G0W0+BSE run on monoclinic SiO2 (C2/m) finished: binding energy of the lowest direct exciton = 0.646 eV, refractive index at 589 nm with excitons = 1.721; vs lab value: SiO2 (quartz, P3121): refractive index = 1.553 (at 589.3 nm, 293 K); SiO2 (α-quartz, P3121): exciton binding energy = 0.6 eV (single crystal, approximate, absorption edge minus first exciton peak)
HSE06+BSE run on MoO3-II (P21/m) finished: binding energy of the lowest direct exciton = 1.117 eV, energy of the lowest bright exciton = 2.948 eV, onset of strong absorption (10 per μm) = 3.355 eV, reflectance at 589 nm = 18.18 %, refractive index at 589 nm = 2.486; vs lab value: MoO3 (Pnma): refractive index = 2.3